Simulation summary

r2SCAN+rVV10 run on TaInSe₂ [P6̄m2, #187] finished: shear modulus G = 25 GPa, elastic modulus = 64 GPa
r2SCAN run on InSr₇ [Cmcm, #63] finished: density = 2.98 g/cc, cohesive energy per atom = 2.03 eV atom⁻¹, D(EF) = 0.70 per eV per atom
HSE06 run on TaO₅As [P2₁/c, #14] finished: calculated bandgap = 5.31 eV
r2SCAN run on Ti₃BN [P2₁/m, #11] finished: magnetization M = 0.00 μ_B/atom
r2SCAN run on PdFe₃ [Fm3̄m, #225] finished: density = 8.82 g/cc, energy relative to competing phases = 84 meV atom⁻¹, cohesive energy per atom = 4.51 eV atom⁻¹, D(EF) = 0.61 per eV per atom
r2SCAN run on Al2GeO5 [Cc] finished: volume = 9.0 Å³ per atom
HSE06 run on NbAlCa₂O₆ [P2₁/c, #14], neutral vacancy on the oxygen sublattice, O-rich regime finished: E_f = 6.62 eV
r2SCAN, with faces that a learned potential relaxed and DFT didn't run on PbPd₂Nd₂ [P4/mbm, #127], face: (0 0 1) finished: 5 nm particle formation energy from slabs optimized with a machine learning potential rather than DFT = -0.632 eV atom⁻¹
an optimally tuned hybrid (PBE-based, with a spin-orbit correction) run on kesterite ZnAg₂GeS₄ [I4̄, #82] finished: offset of the lowest direct gap above the band gap, calculated with the optimally tuned hybrid = 0.00 eV
G₀W₀@r2SCAN (with r2SCAN's spin-orbit coupling added) run on Ag₂TeCl₆ [R3̄, #148] finished: minimum vertical band gap from one-shot GW with spin-orbit coupling = 4.02 eV, calculated minimum direct gap minus fundamental gap from G0W0 with spin-orbit coupling = 0.18 eV
r2SCAN run on Hf7OsO16 [P1] finished: shear modulus G = 119 GPa, elastic modulus = 306 GPa
r2SCAN run on Hf₅Sc₂Li₂N₈ [P3̄m1, #164] finished: density = 9.83 g/cc, energy relative to competing phases = 20 meV atom⁻¹, cohesive energy per atom = 6.62 eV atom⁻¹, D(EF) = 0.16 per eV per atom
r2SCAN run on PtNi₂Si₆ [C2/c, #15], (331̄) surface, spin-unpolarized finished: vacuum work function = 4.71 eV
DD-r2SCANH with spin-orbit coupling run on SbAsSeS₂ [P2₁/c, #14] finished: difference between the lowest direct and fundamental band gaps (E_dir − Eg) in DD-r2SCANH = 0.25 eV
r2SCAN run on Ca₂SrB₁₂O₂₁ [Pm, #6] finished: B0 = 149 GPa
r2SCAN run on Co₃NiAs₄Te₄ [R3, #146], hydrogen interstitial finished: net cell magnetic moment change ΔM for one added H atom = 1 Bohr magnetons